Computed values

crystal & space group & case & method & remark & result \\
\hline
MnO & R-3m & -2.4% biaxial strain in the (0001) plane & rigid-ion Morse (force field) & - & highest zone-center phonon frequency of the computed cell 629.9 cm-1 \\
Au3AgBi2In2 & Fmmm & - & PET-MAD-S 1.6 (machine-learned potential) & doubtful: it relaxed to a cell whose proportions differ from the given one's by over 8% & highest zone-center phonon frequency of the computed cell 125.0 cm-1; ΔE relative to the Pmmm configuration -38.03 meV per atom \\
CdBaNaSb & No. 215 & - & SevenNet-0 (machine-learned potential) & - & highest zone-center phonon frequency of the computed cell 121.5 cm-1; ΔE relative to the F$\bar{4}$3m configuration 59.54 meV per atom \\
WMoBaO$_{6}$ & No. 162 & - & SevenNet-l3i5 (machine-learned potential) & - & highest zone-center phonon frequency of the computed cell 782.7 cm-1; ΔE relative to the P312 configuration 28.12 meV per atom \\